Calculated properties

At the r2SCAN meta-GGA level, an In atom (with a share of the trapped electrons; neighbours O at 2.18, 2.19, 2.20 and 2.23 Å; nearest metal In at 2.86 Å; 1.82 Å from the defect) at an O vacancy (charge 0; the missing O was bonded to 3 In; nearest metals In at 1.8 Å, In at 1.8 Å, In at 2.5 Å, In at 3.4 Å and In at 3.7 Å) in amorphous In2O3 (remark: such values missed their lab check, which had only other elements; a learned potential made the glass) shows a quadrupole coupling C_Q of ¹¹⁵In of 140 MHz and a field-gradient asymmetry η of 0.71. According to r2SCAN+rVV10//rev-vdW-DF2, Ru(CO)2(a) → Ru(CO)(a) + CO(a) on oxygen-precovered ruthenium (0001) at 11.8 O nm⁻² (1.02 nm² of surface per periodic cell) (remark: the same calculation in rev-vdW-DF2 missed its lab check on clean surfaces' barriers; the barrier may be too high, as the path starts above the reactants' lowest state; the saddle has no imaginary mode on a rigid slab; the barrier may be too low, as DFT didn't follow the whole path) has an activation barrier from the adsorbed reactant of 0.79 eV, a reverse activation barrier from the separately adsorbed products of 0.81 eV and an energy of the transition state less that on the clean surface, both relative to the gas of 1.70 eV. At the r2SCAN+rVV10 with HSE06 band edges level, palladium on the tungsten site in 2H-tungsten diselenide (Δμ_i = 0 for all elements, relative to the elemental phases) (remark: not checked against measurements) shows a formation energy with Fermi level in mid gap of 3.66 eV and a most stable charge with Fermi level in mid gap of 0.00 e. According to ωB97M-V/SMD//B3LYP-D4 with no outer waters, the electrode reaction [RuF(OH)2(H2O)3]⁺ + H⁺ + e⁻ ⇄ [RuF(OH)(H2O)4]⁺ in aqueous media (remark: this method missed its lab check; the method's mean absolute error on like measurements is 0.49 V) has a standard reduction potential vs SHE of 1.22 V. At the ωB97M-V/C-PCM//B3LYP-D4 level, the NH3-promoted aqueous-phase hydrolysis of the Si-O linkage in the SiF3-OSi(OH)3 cluster representing SiO2 (3 additional explicit H₂O, etchant at 1 mol L⁻¹, associative reaction path) (remark: this method missed its lab check) shows a Gibbs energy of the reactant complex relative to the separated reactants (25 °C) of 11.9 kJ/mol, a Gibbs energy of the first transition state relative to the separated reactants (Si-O forms, 25 °C) of 20.8 kJ/mol, a Gibbs energy of the first intermediate relative to the separated reactants (adduct, 25 °C) of 17.3 kJ/mol, a Gibbs energy of the second transition state relative to the separated reactants (2 H transfers, 25 °C) of 20.3 kJ/mol, a Gibbs energy of the second intermediate relative to the separated reactants (adduct, 25 °C) of -45.5 kJ/mol and a Gibbs energy of the third transition state relative to the separated reactants (Si-O forms, 25 °C) of -13.3 kJ/mol. According to a mean-field microkinetic model on optB88-vdW//rev-vdW-DF2 (worse than guessing on published processes), thermal ALD of CuAl2 on Al-terminated θ-CuAl2(001) from Cu(hfac)(vtms), then Al(CH3)3, then H2 (doses: 10 Pa for 2 s then 100 Pa for 10 s then 100 Pa for 10 s, with 5 s purges, hfac: hexafluoroacetylacetonate, vtms: vinyltrimethylsilane, SiC5H12) (remark: this model missed its lab check; the model has no sink for the precursor's carbon, so any that stays limits growth; saturation is unsure, as dense layers rebuild the surface; no growth of CuAl2, with solid Al2O3 favoured; that may be false, as this functional puts deposition too far uphill) has a net Al growth per cycle (100 °C) of 0.00 atoms/nm² and a net Cu growth per cycle (100 °C) of 0.00 atoms/nm². According to r2SCAN+rVV10, the reaction SiH4(g) → SiH3* + H* (dissociative adsorption) at the two atoms of one dimer (bare Si and bare Si) on bare Si(001)-2×1 surface with one Ga atom buried just below the reaction site (cell cross-section 2.36 nm² parallel to the surface) has a zero-point correction to the activation barrier (from the adsorbed state) of -0.01 eV, a zero-point correction to the transition-state energy (relative to the separated reactants) of 0.02 eV, a zero-point correction to the adsorption energy before reaction of 0.04 eV and a zero-point correction to the reaction energy (from the separated reactants to the product) of 0.06 eV. According to ωB97M-V//ωB97X-D3(BJ), the gas-phase EI fragmentation pathway C2H5Cl + e⁻ → C2H5 + Cl⁺ + 2e⁻ (parent molecule: chloroethane) has a thermochemical threshold energy at 0 K of 16.59 eV. According to r2SCAN meta-GGA, an In atom (bonded to 5 O; 3.75 Å from the defect) at an O vacancy (charge +2; the missing O was bonded to 1 In and 3 Zn; nearest metals Zn at 2.2 Å, Zn at 2.6 Å, In at 2.7 Å, Zn at 2.7 Å and Zn at 3.3 Å) in amorphous indium gallium zinc oxide with an atomic ratio of In:Ga:Zn = 3:1:1 (remark: such values missed their lab check, which had only other elements; a learned potential made the glass) has a quadrupole coupling C_Q of ¹¹⁵In of 191 MHz and a field-gradient asymmetry η of 0.63. According to harmonic transition-state theory on RPBE//rev-vdW-DF2, the reaction Al(CH3)3Cl* → Al(CH3)3* + Cl* on Rh(211) (remark: the saddle is mainly another motion than the bond's breaking; further bonds break past the saddle) has a log10 of the backward rate constant in s⁻¹ (300 °C, per site at unit coverages) of 5.8. At the LAK on r2SCAN geometries level, a Ga atom (bonded to 4 O; to 5 O without the defect; 2.23 Å from the defect) at an O vacancy holding two H (charge +2; as one H on metal and a hydroxyl; the missing O was bonded to 2 In and 2 Ga; nearest metals Ga at 2.0 Å, In at 2.2 Å, Ga at 2.2 Å, In at 2.7 Å and Ga at 3.4 Å) in amorphous oxide of In and Ga in the atomic ratio 3:1 (remark: such values missed their lab check; a learned potential made the glass) shows a quadrupole coupling C_Q of ⁷¹Ga of 36.3 MHz. According to r2SCAN+rVV10, atomic F adsorbed on a free monolayer of WS2 (coverage 0.72 per nm²) has a net Bader charge on the adsorbate of -0.53 e, a vacuum level shift on adsorption of 0.33 eV and a magnitude of the adsorbate's Hirshfeld spin moment of 0.31 μB.